According to PBEsol on rescaled r²SCAN geometries, one additional O atom incorporated in an amorphous Ti$_{42}$C$_{17}$N$_{41}$ matrix (ZPE-uncorrected, 1.88, 2.00 and 2.01 Å from nearby titanium atoms, at the highest TS of one cell's lowest-barrier percolating path) (remark: not checked against measurements; for H in metallic glasses such barriers are mostly above the measured ones; a learned potential made the glass) has a per-atom permeation barrier with respect to gaseous triplet O$_2$ of -0.57 eV and an activation energy for diffusion of 2.98 eV. At the RPBE on rescaled r²SCAN geometries level, an extra H atom in amorphous TaC (in one cell, at the highest saddle of the easiest endless path, with nearby atoms C 1.76, Ta 1.83, Ta 1.92 Å away, without zero-point energy) (remark: not checked against measurements; for H in metallic glasses such barriers are mostly above the measured ones; a learned potential made the glass) shows an E$_a$ for permeation from H$_2$(g) per atom of 1.12 eV and an activation energy for diffusion of 1.31 eV. According to DFT-r2SCAN, an extra F atom in amorphous Ta36Si14N50 (in one cell, at the highest saddle of the easiest endless path, with nearby atoms Si 2.05, Ta 2.23, Ta 2.23, N 2.27, Ta 2.57 Å away, without zero-point energy) (remark: not checked against measurements; a cell of the glass isn't fully settled; the settled glass's own saddles weren't calculated, which makes the barrier unsure; for H in metallic glasses such barriers are mostly above the measured ones; a learned potential made the glass) has an E$_a$ for permeation from F$_2$(g) per atom of -1.26 eV.